Computed values

Q: What does r²SCAN give for Sc6AsS4 (space group Cmcm)?
A: The scandium 3d occupation number per atom is 2.0, the mean energy of the filled scandium 3d states measured from the Fermi level is -2.84 eV, the arsenic 4s occupation number per atom is 1.6, the mean energy of the filled arsenic 4s states measured from the Fermi level is -11.60 eV, the arsenic 4p occupation number per atom is 4.1 and the mean energy of the filled arsenic 4p states measured from the Fermi level is -3.57 eV.

Q: What does HSE give for TiTaV2O6 (space group No. 1)?
A: The largest absolute integrated magnetization in any V atomic sphere is 2.12 μ_B and the largest absolute integrated magnetization in any Ti atomic sphere is 0.67 μ_B.